Computed values

## HfO$_{2}$ (hafnium oxide) (Pca2$_{1}$, no. 29), titanium substitutional on hafnium, defect charge +1, electron spin 1/2, point symmetry ~C1
DD-PBE0 on HSE06 geometries results
remark: a lower, rearranged state exists; the electron may be partly the host's own
net spin on all the Hf atoms: -0.02 electrons
net spin on all the O atoms: 1.06 electrons
net spin on all the Ti atoms: -0.04 electrons